Q: What does r2SCAN+rVV10 give for a top Zn atom (originally bonded to 3 O) carrying 2 Cl and 2 py (the surface has 2 H on its O atoms; py = pyridine) on unmodified (10-10) surface of B4-type (wurtzite) ZnO (1.34 nm² surface cell) (remark: a state may be metastable)?
A: The Bader charge of the Zn atom is 1.26 e, the total Bader charge of the ligands is -1.15 e, the outward displacement of the Zn atom is 2.32 Å, the length of the Zn atom's shortest bond to the surface is 1.94 Å and the number of the Zn atom's remaining bonds to the surface is 1.